Computed values

DFT (r2SCAN) gives Nb<sub>2</sub>SiGeSe<sub>2</sub> in P-4m2 (remark: doubtful: it includes the strain energy of another functional's geometry) a ΔH<sub>mix</sub> relative to NbSiSe (P4/nmm) and NbGeSe (P4/nmm) of -7.122 meV/atom. rVV10 gives Nb4Si3GeSe4 in I-42m (remark: doubtful: the reference from which the result counts may be unsound) a ΔH<sub>mix</sub> relative to NbSiSe (P4/nmm) and NbGeSe (P4/nmm) of 2.390 meV/atom.